Calculated properties

r²SCAN predicts that Pb5SnS2Te4 (Pm) (-3.6% biaxial strain in the (100) plane) has a longest distance from Pb to its first shell of neighbours of 3.561 Å and a strain normal to the (100) plane of 5.088 %. r²SCAN gives AgPb2Br5 (C2/c, monoclinic) (under 0.5 GPa pressure) a longest distance from Pb to its first shell of neighbours of 3.518 Å and a change in volume of -1.562 %. r²SCAN predicts that Sr3PbO4 (Amm2) (+3% biaxial strain in the (100) plane) has a longest distance from Pb to its first shell of neighbours of 3.087 Å and a strain normal to the (100) plane of -1.635 %. r²SCAN gives Co2Sn3Pb (Fmm2, orthorhombic) (under 6 GPa pressure) a longest distance from Pb to its first shell of neighbours of 3.395 Å and a change in volume of -4.896 %. r²SCAN gives BaSrPb4Te6 (C2/m, monoclinic) (uniaxial [010] strain of -1.2%) a longest distance from Pb to its first shell of neighbours of 3.361 Å and a mean transverse strain of 0.389 %. r²SCAN predicts that Pb2O3 (P21/c, monoclinic) (under 12 GPa pressure) has a longest distance from Pb to its first shell of neighbours of 2.803 Å and a change in volume of -10.07 %. HSE gives PbNb2O6 (C2/m, monoclinic) (+3% (001) biaxial strain) a longest distance from Pb to its first shell of neighbours of 2.571 Å and a strain normal to the (001) plane of -2.718 %. GGA-PBEsol predicts that PbO2 (Pnnm, orthorhombic) (under 4.5 GPa pressure) has a longest distance from Pb to its first shell of neighbours of 2.169 Å and a change in volume of -3.998 %.